Calculated properties

formula, case, method, remark, result
reaction Hf(NH3)CpCl3* → HfCpCl3* + NH3* on Hf/N-terminated HfN(100), -, harmonic transition-state theory on RPBE//rev-vdW-DF2, "the barrier may be far too high, as the path may not begin at the reactant's lowest pose", "log10 of the reverse rate coefficient in s⁻¹ per surface site at 300 °C, for unit coverages of the reacting species 4.7"
a-HfO2/a-Al2O3 stack, Hf atom (bonded to 6 O at 2.02 to 2.41 Å; 2.2 Å from the defect's centre; 3.6 Å into the amorphous HfO2 from the interface) at an O vacancy (charge 0; 5.1 Å into the amorphous HfO2 from the interface) in a stack, HSE06 ΔSCF, atoms' shifts narrowly missed their lab check; one small model of the interface; the frozen core made Hf's shifts 21% too large in test molecules, Hf 4f CLS vs. the same atom with the defect absent -0.47 eV